Computed values

α-Al2O3 (space group R-3c), interstitial W, in its lowest form at each charge / DD-r2SCAN (remark: not checked against measurements) / transition level above valence band (+2/+1): 6.65 eV / pressure coefficient of the transition level's height above the valence band (+2/+1): -8 meV/GPa / pressure coefficient of the transition level's depth below the conduction band (+2/+1): 58 meV/GPa